Computed values

VO2(B) (space group C2/m), element: V by PBEsol+U+V -> average U value from linear response theory 6.77 eV, mean extended Hubbard parameter V for metal–ligand pairs (linear response) 1.40 eV, PBEsol+U+V d-orbital weight at the VBM 43 %
Lu3CuO6 (space group P-1), element: Cu by PBEsol+U+V -> average U value from linear response theory 12.18 eV, mean extended Hubbard parameter V for metal–ligand pairs (linear response) 1.18 eV, PBEsol+U+V d-orbital weight at the VBM 0.00 %
Sc7V9O24 (space group P1), element: V by PBEsol+U+V -> average U value from linear response theory 5.93 eV, mean extended Hubbard parameter V for metal–ligand pairs (linear response) 1.05 eV, PBEsol+U+V d-orbital weight at the VBM 49 %
Co15Sn(CO3)16 (space group R-3), element: Co by PBEsol+U+V -> average U value from linear response theory 7.84 eV, mean extended Hubbard parameter V for metal–ligand pairs (linear response) 0.95 eV, PBEsol+U+V d-orbital weight at the VBM 2 %